DFT results

- Si3Ge (P-4m2) doped with thallium to 7.5×10²⁰ cm⁻³ (6.25% of the germanium sites), ordered alloy phase, periodic dopants in the neutral charge state, undoped r2SCAN lattice vectors, spin-orbit effects omitted: LAK on r²SCAN geometries (remark: not checked against measurements) Fermi level below the valence band edge (undoped host with as many holes in rigid bands) 0.279 eV, density of states at the Fermi level (undoped host with as many holes in rigid bands) 4.5e+21 per eV per cm³
- AlSb (F-43m) with Be on 3.12% of the Al sites (5.4×10²⁰ cm⁻³), periodic array of neutral dopants, at the undoped r2SCAN+rVV10 lattice, no spin-orbit coupling: HSE06 on r²SCAN geometries (remark: not checked against measurements) Fermi level below the valence band edge (undoped host with as many holes in rigid bands) 0.177 eV, density of states at the Fermi level (undoped host with as many holes in rigid bands) 4.6e+21 per eV per cm³
- N-doped ZnSe (F-43m, 3.4×10²⁰ cm⁻³, 1.56% of Se sites substituted), periodic charge-neutral doping, pristine r2SCAN lattice constants, SOC not included: TASK on r²SCAN geometries (remark: not checked against measurements) Fermi level below the valence band edge (undoped host with as many holes in jellium) 0.092 eV
- Be-substituted Si (Fd-3m, dopant site fraction 3.12%, dopant density 1.5×10²¹ cm⁻³), periodic charge-neutral doping, pristine r2SCAN lattice constants, SOC not included: HSE06 on r²SCAN geometries (remark: not checked against measurements; the Fermi level is uncertain) Fermi level below the valence band edge 0.674 eV, Fermi level below the conduction band edge 1.614 eV
- 1.4×10²¹ cm⁻³ Be-doped InAlP2 (P-4m2 host, Al-site dopant fraction 12.5%), ordered alloy phase, periodic dopants in the neutral charge state, undoped r2SCAN lattice vectors, spin-orbit effects omitted: LAK on r²SCAN geometries (remark: not checked against measurements) Fermi level below the valence band edge (undoped host with as many holes in rigid bands) 0.282 eV, density of states at the Fermi level (undoped host with as many holes in rigid bands) 9.7e+21 per eV per cm³
- 2H-phase MoS2 (P63/mmc) with 1.56% As-for-S substitution (dopant concentration 5.8×10²⁰ cm⁻³), bulk layered host at its undoped r2SCAN+rVV10 lattice constants, regularly spaced neutral dopants, without spin-orbit effects: r²SCAN on r²SCAN+rVV10 geometries (remark: not checked against measurements) Fermi level below the valence band edge (undoped host with as many holes in rigid bands) 0.321 eV, density of states at the Fermi level (undoped host with as many holes in rigid bands) 2.9e+21 per eV per cm³
- F-43m AlSb with [Zn_Al] = 1.1×10²¹ cm⁻³ (6.25% of Al sites), periodic impurity array (q = 0), undoped r2SCAN+rVV10 latt. params., w/o SOC: LAK on r²SCAN geometries (remark: not checked against measurements) Fermi level below the valence band edge (undoped host with as many holes in rigid bands) 0.281 eV, density of states at the Fermi level (undoped host with as many holes in rigid bands) 6.1e+21 per eV per cm³
- InAlP2 (P-4m2) with 3.12% C substitution for P (6.8×10²⁰ cm⁻³), ordered alloy phase, periodic dopants in the neutral charge state, undoped r2SCAN lattice vectors, spin-orbit effects omitted: DFT (r2SCAN) (remark: not checked against measurements) Fermi level below the valence band edge 0.205 eV, Fermi level below the conduction band edge 2.119 eV
- InAlP2 (P-4m2) doped with cadmium to 6.8×10²⁰ cm⁻³ (6.25% of the aluminum sites), ordered alloy phase, periodic dopants in the neutral charge state, undoped r2SCAN lattice vectors, spin-orbit effects omitted: LAK on r²SCAN geometries (remark: not checked against measurements) Fermi level below the valence band edge (undoped host with as many holes in jellium) 0.199 eV
- Mg-doped InSb (F-43m, 2.3×10²⁰ cm⁻³, 1.56% of In sites substituted), periodic impurity array (q = 0), undoped r2SCAN+rVV10 latt. params., w/o SOC: TASK on r²SCAN geometries (remark: not checked against measurements) Fermi level below the valence band edge (undoped host with as many holes in jellium) 0.134 eV
- Mg-doped GaP (F-43m, 7.7×10²⁰ cm⁻³, 3.12% of Ga sites substituted), periodic charge-neutral doping, pristine r2SCAN lattice constants, SOC not included: TASK on r²SCAN geometries (remark: not checked against measurements) Fermi level below the valence band edge 0.211 eV, Fermi level below the conduction band edge 2.571 eV
- InAs (F-43m) with Hg on 1.56% of the In sites (2.8×10²⁰ cm⁻³), periodic array of neutral dopants, at the undoped r2SCAN+rVV10 lattice, no spin-orbit coupling: LAK on r²SCAN geometries (remark: not checked against measurements) Fermi level below the valence band edge 0.106 eV, Fermi level below the conduction band edge 0.632 eV
- ZnTe (F-43m) with N on 3.12% of the Te sites (5.6×10²⁰ cm⁻³), periodic array of neutral dopants, at the undoped r2SCAN+rVV10 lattice, no spin-orbit coupling: TASK on r²SCAN geometries (remark: not checked against measurements) Fermi level below the valence band edge 0.143 eV, Fermi level below the conduction band edge 2.234 eV